{"formula": "monoclinic SrCaO4", "sg": "C2, No. 5", "xc": "rSCAN", "remark": "doubtful: it includes the strain energy of another functional's geometry", "formation energy per atom [eV/atom]": -2.2}